DFT results

ZrNiGe in P63mc, #186, (10-10) surface, slab thickness = 7.1 Å; r²SCAN; surface energy σ: 2.35 J/m2